DFT results

| formula | symmetry | theory | result |
|---|---|---|---|
| monoclinic Pb$_3$GeO$_5$ | P2$_1$, No. 4 | r2SCAN | elastic constant C$_{11}$ 56.1 GPa; elastic constant C$_{12}$ 23.3 GPa; elastic constant C$_{13}$ 8.1 GPa; elastic constant C$_{22}$ 54.3 GPa; elastic constant C$_{23}$ 15.7 GPa; elastic constant C$_{33}$ 68.7 GPa |
| orthorhombic Ba$_2$MgHfS$_5$ | Cmc2$_1$, No. 36 | r²SCAN+rVV10 and r²SCAN | elastic constant C$_{11}$ 107 GPa; elastic constant C$_{12}$ 27.7 GPa; elastic constant C$_{13}$ 35.7 GPa; elastic constant C$_{22}$ 64.6 GPa; elastic constant C$_{23}$ 36.7 GPa; elastic constant C$_{33}$ 68.0 GPa |
| monoclinic As$_2$P | Cm, No. 8 | r²SCAN+rVV10 and r²SCAN | elastic constant C$_{44}$ 41.5 GPa; elastic constant C$_{55}$ 12.6 GPa; elastic constant C$_{66}$ 11.0 GPa; elastic constant C$_{15}$ 6.4 GPa; elastic constant C$_{25}$ 1.6 GPa; elastic constant C$_{35}$ 3.3 GPa |
| orthorhombic EuMgH$_4$ | Cmc2$_1$, No. 36 | r²SCAN and HSE06 | elastic constant C$_{44}$ 27.0 GPa; elastic constant C$_{55}$ 49.7 GPa; elastic constant C$_{66}$ 35.9 GPa |
| tetragonal LaScO$_2$S | P4mm, No. 99 | r2SCAN | elastic constant C$_{11}$ 194 GPa; elastic constant C$_{12}$ 70.1 GPa; elastic constant C$_{13}$ 70.4 GPa; elastic constant C$_{33}$ 115 GPa; elastic constant C$_{44}$ 23.3 GPa; elastic constant C$_{66}$ 83.1 GPa |
| orthorhombic CsTlBr$_4$ | P2$_1$2$_1$2$_1$, No. 19 | r²SCAN+rVV10 and r²SCAN | elastic constant C$_{11}$ 17.5 GPa; elastic constant C$_{12}$ 9.9 GPa; elastic constant C$_{13}$ 7.0 GPa; elastic constant C$_{22}$ 20.2 GPa; elastic constant C$_{23}$ 6.0 GPa; elastic constant C$_{33}$ 22.4 GPa |
| Cd2ZnS3 | Imm2 | r2SCAN | elastic constant C$_{44}$ 31.6 GPa; elastic constant C$_{55}$ 31.0 GPa; elastic constant C$_{66}$ 11.9 GPa |
| orthorhombic BaCaMgAs$_2$ | Cmc2$_1$, No. 36 | r²SCAN+rVV10 and r²SCAN | elastic constant C$_{11}$ 100 GPa; elastic constant C$_{12}$ 37.7 GPa; elastic constant C$_{13}$ 23.3 GPa; elastic constant C$_{22}$ 86.9 GPa; elastic constant C$_{23}$ 25.0 GPa; elastic constant C$_{33}$ 62.6 GPa |
| LiNbO3-type FeScO$_3$ | - | r²SCAN+U and HSE06 | elastic constant C$_{11}$ 338 GPa; elastic constant C$_{12}$ 169 GPa; elastic constant C$_{13}$ 126 GPa; elastic constant C$_{33}$ 268 GPa; elastic constant C$_{44}$ 86.5 GPa; elastic constant C$_{14}$ 11.1 GPa |
| Cu2InGaS4 | I-42m | r2SCAN | elastic constant C$_{11}$ 108 GPa; elastic constant C$_{12}$ 70.7 GPa; elastic constant C$_{13}$ 65.9 GPa; elastic constant C$_{33}$ 104 GPa; elastic constant C$_{44}$ 44.1 GPa; elastic constant C$_{66}$ 48.4 GPa |
| tetragonal CuAl$_3$As$_2$Se$_2$ | P$\bar{4}$m2, No. 115 | r2SCAN | elastic constant C$_{11}$ 136 GPa; elastic constant C$_{12}$ 31.7 GPa; elastic constant C$_{13}$ 56.8 GPa; elastic constant C$_{33}$ 104 GPa; elastic constant C$_{44}$ 47.0 GPa; elastic constant C$_{66}$ 24.2 GPa |
| monoclinic Se$_2$S | C2, No. 5 | r²SCAN+rVV10 and r²SCAN | elastic constant C$_{11}$ 22.4 GPa; elastic constant C$_{12}$ 6.9 GPa; elastic constant C$_{13}$ 18.7 GPa; elastic constant C$_{22}$ 19.0 GPa; elastic constant C$_{23}$ 18.2 GPa; elastic constant C$_{33}$ 96.7 GPa |